amorphous Si3N4 surface with 4.3 NH2 nm⁻² and 4.3 NH nm⁻², reaction NH2* + Hhfac → hfac* + NH3 (Hhfac = hexafluoroacetylacetone (enol)), cell footprint 1.16 nm² by optB88-vdW//r2SCAN+rVV10 (remark: not checked against measurements; its edge-sharing tetrahedra may be unusually reactive; one patch of a glass that a learned potential made; the slab has a lower form) → E(adsorbed products) − E(separated reactants) -0.92 eV, ΔEr for non-interacting reactants going to non-interacting products -0.79 eV, ΔE_des (gaseous product) 0.13 eV
unsupported 12-cation-layer (001) slab cleaved from ferroelectric o-ZrO2 (Pca21), c as the polar axis, 1×2 slab, 1 O²⁻ removed from the negative side and placed on the positive side in each 53 Å² cell by r2SCAN+rVV10 (remark: not checked against measurements) → surface stress f along the 5.06 Å cell axis (f > 0 for tension) 1.46 N/m, in-plane surface stress normal to the 5.06 Å lattice vector (positive = tensile) 1.26 N/m, unsigned shear surface stress along the cell's 5.06 Å side 0.01 N/m
the reaction AlH(N(CH3)3)* → Al(N(CH3)3)* + H* on Al/Ir-terminated IrAl(110) by harmonic transition-state theory on r2SCAN+rVV10//rev-vdW-DF2 (remark: the same calculation in rev-vdW-DF2 missed its lab check on barriers) → log10 of the reverse rate constant in s⁻¹ at 300 °C, per site at unit coverages 9.6
Ti5Si3 (#193), tantalum replacing titanium (TaTi), most favorable crystallographically distinct site, rich conditions limited only by the pure elements or spontaneous vacancies, no other intermetallics or compounds included by PBEsol on r2SCAN geometries (remark: not checked against measurements) → heat of solution of bulk tantalum at the Ti-rich limit 0.30 eV, heat of solution of bulk tantalum at the Si-rich limit -1.04 eV